DFT results

| Crystal | Symmetry | System | Method | Remark | Result | experiment |
|---|---|---|---|---|---|---|
| monoclinic Ba3CuIn | C2/m, #12 | - | HSEsol | - | calculated band gap 0.00 eV | - |
| monoclinic HfO2 | P21/c | Cd substituting for Hf, 25% Cd | r2SCAN0 | - | calculated widest gap near the Fermi level 3.287 eV; net spin moment of the cell 2 μB; largest spin moment on one atom 0.588 μB | undoped HfO2 (monoclinic, P21/c): band gap = 5.7 eV |
| Hf2Sn2S5Te3 | Cm | neutral Te vacancy (4-fold site), 36-atom cell | PBEsol | doubtful: the average over energy may be far from the value at the Fermi level itself, and can even change the other way | density of states within about 0.4 eV of the Fermi level 0.234 states/eV per atom | - |
| trigonal Au4In3Sn2Sb | P3m1, #156 | v(Au)⁰ (next to 1 Au, 4 In and 3 Sn), 30-atom supercell, referenced to the pure elements | r2SCAN-L | doubtful: it includes the strain energy of another functional's geometry | formation energy 0.65 eV | - |
| tetragonal Nb6VPt | I4/mmm, #139 | Va(V)⁰, 32-atom supercell, referenced to the pure elements | HSE06 | doubtful: it includes the strain energy of another functional's geometry | formation energy 2.00 eV | - |
| Nb2Cr6Sn | Immm | - | PBEsol | - | volume 13.6 Å³/atom | - |
| BeAg2SiTe4 | I-4 | - | LDA | - | median energy of the optical transitions 3.531 eV | - |
| triclinic InGa5Al2Sb8 | P1, #1 | v(Al)⁰ (site 1 of 2), calculated in a cell of 32 atoms | r2SCAN | - | mean outward shift of the defect site's first shell of neighbours -0.280 Å; largest shift of a host atom 0.488 Å | - |
| monoclinic Ca2RhF8 | C2/m, #12 | (001) face, 4.2 Å thick layer | PBEsol | - | work function 7.78 eV | - |
| tetragonal Y5PdCu4 | P4/mmm, #123 | (110) face, 9.7 Å thick layer | SOGGA | - | work function 3.19 eV | - |
| tetragonal Pb2SSe | P4/mmm, #123 | v(Se)⁰, 32-atom supercell, referenced to the pure elements | PET-OMat-S (machine-learned potential) | - | formation energy 2.11 eV | - |
| hexagonal Hf4C2AsTe | P-6m2, #187 | B(C), 1 in every 8 substituted | r2SCAN+SOC | - | density of states within about 0.4 eV of the Fermi level 0.342 states/eV per atom | - |
| cubic Ca4MgAu | F-43m, #216 | - | HSE12 | - | density of states within about 0.4 eV of the Fermi level 0.651 states/eV per atom | - |
| orthorhombic Sc3GeTe2 | Fddd, #70 | (001) face, 12.0 Å thick layer | LDA | - | density of states within about 0.2 eV of the Fermi level 0.641 states/eV per atom | - |
| hexagonal ScZrSi | P-62m, #189 | v(Zr)⁰, calculated in a cell of 27 atoms | LDA | - | density of states within about 0.4 eV of the Fermi level 1.010 states/eV per atom | - |
| triclinic Cd6ZnHgS6Te2 | P1, #1 | - | LC-ωPBE | - | calculated band gap 5.75 eV | - |
| orthorhombic Mg2SeS | Fmm2, #42 | - | PET-MAD-S 1.6 (machine-learned potential) | - | shear modulus (Hill average) 7.84 GPa; Young's modulus (Hill average) 21.98 GPa; energy of mixing from MgSe and MgS in the I-43m structure 1.167 meV/atom; Poisson's ratio (Hill average) 0.402; longitudinal speed of sound in a polycrystal 4.708 km/s; transverse speed of sound in a polycrystal 1.907 km/s | - |
| monoclinic BaSrCuSi2O7 | P2_1, #4 | - | MACE-MPA-0 (machine-learned potential) | - | formation energy -2.71 eV/atom | - |
| TiPt2Al | - | (110)-oriented film, thickness ≈ 8 Å | PBEsol | - | lattice constant a 4.002 Å; lattice constant b 7.275 Å; mean distance to the nearest neighbour 2.621 Å; height between the outermost atoms 6.488 Å | - |
| monoclinic Ca3Al2P4 | C2/c, #15 | As(P) (6-fold site), 1 in every 16 substituted | r2SCAN | - | lattice constant a 12.64 Å; lattice constant b 9.840 Å; lattice constant c 6.477 Å; mean distance from the doped site to its 2 nearest neighbours 2.431 Å; change in volume per atom 0.592 % | - |
| orthorhombic YAgHfS4 | Imma, #74 | Ta(Hf), 12.5% Ta doping | HISS | - | calculated gap between filled and empty levels 1.311 eV; net spin moment of the cell 1 μB; largest spin moment on one atom 0.583 μB | - |
| tetragonal In4GeS3 | I4/mmm, #139 | (100) face, 11.2 Å thick layer | r2SCAN | - | work function 4.20 eV | - |
| MgSc4Ag5 | P4/mmm | (101) surface, 9.8 Å film | vdW-DF3-opt2 | - | work function 3.82 eV | - |
| cubic TlCl | Fm-3m, #225 | (001) face, 12.7 Å thick layer | TM | - | electron affinity 2.47 eV | - |
| trigonal In5GaSe3S3 | P3m1, #156 | Pb(Ga), 1 in every 4 substituted | r2SCAN+D3(BJ) | - | lattice constant a 3.931 Å; lattice constant c 24.72 Å; mean distance from the doped site to its 4 nearest neighbours 2.824 Å; change in volume per atom 1.726 % | - |
| trigonal SbSe2 | P-3m1, #164 | two-dimensional (2D) nanosheet, 1 layer thick | r2SCAN+D3(BJ) | - | density of states within about 0.2 eV of the Fermi level 0.652 states/eV per atom | - |
| FeSi-type PtAl | - | Mn(Pt), 12.5% Mn doping | PBEsol | - | density of states within about 0.4 eV of the Fermi level 0.315 states/eV per atom; spin polarisation near the Fermi level -53.30 %; net spin moment of the cell 3.4 μB; largest spin moment on one atom 3.163 μB | - |
| rhombohedral H3SBr | R3m, #160 | - | HSE06+D3 | - | elastic constant C44 10.78 GPa; Poisson's ratio (Hill average) 0.258 | - |
| tetragonal Mn4Fe2PtNi3 | P4mm, #99 | (110) face, 4.0 Å thick layer | PBEsol | - | density of states within about 0.2 eV of the Fermi level 0.792 states/eV per atom; spin polarisation near the Fermi level -11.18 %; largest spin moment on one atom 3.894 μB | - |
| monoclinic TlInF3 | C2/m, #12 | (010) face, 8.7 Å thick layer | PBEsol | - | ionization potential 5.64 eV | - |
| monoclinic Ga2Se3 | C2/m, #12 | two-dimensional (2D) nanosheet, 1 layer thick | r2SCAN | - | ionization potential 5.46 eV | - |
| 2H-NbS2 | P63/mmc | Ca substituting for Nb, 1 in 8 | r2SCAN+D3(BJ) | - | substitution energy 1.58 eV | - |